DFT results

Task: estimate the r2SCAN meta-GGA result for In4Sb2AsP (P-42m) (remark: doubtful: it includes the strain energy of another functional's geometry).
Answer: In4Sb3As–In4AsP3 mixing energy (P-43m endmembers as reference) 27.55 meV per atom